| Crystal | Symmetry | Theory | G_Hill [GPa] | Young's modulus E in the Hill approximation [GPa] | Elastic tensor component C11 [GPa] | Elastic tensor component C12 [GPa] | Elastic tensor component C13 [GPa] | Elastic tensor component C33 [GPa] |
|---|---|---|---|---|---|---|---|---|
| Nb2Mo6C3N5 | P3m1 | PET-OMat-S (machine-learned potential) | 194.6 | 486.6 | 550.4 | 199.6 | 187.4 | 683.2 |